[r²SCAN+rVV10] bare amorphous HfO2, ligand transfer O* + BBr3 → O-BBr2* + Br*, which hands Br to a top Hf atom (originally bonded to 5 O), 1.19 nm² cell (remark: one patch of a glass that a learned potential made): length of the newly formed Br-Hf bond in the product = 2.55 Å, length of the newly formed B-O bond in the product = 1.33 Å